Simulation summary

Compound & System & Theory & Remark & E$_{B}$(Hf 4f7/2) (adsorbate-free surface E$_{vac}$ = 0, calibrated to one experimental line) [eV] \\
\hline
bare m-HfO$_{2}$($\bar{1}$11) surface & surface Hf atom (bonded to 6 O, and to F of the adsorbate; 1.3 Å below the adsorbate-free surface's top heavy atom; one of 2 alike) beside intact adsorbed BF3, adsorbed at a surface density of 0.76 × 10¹⁴ per cm² & HSE06 ΔSCF on r2SCAN+rVV10 geometries & its lab check passed, but had no case like this; its calibration, in a metal, may not carry over; less sure for a transition metal in a compound & 21.81 \\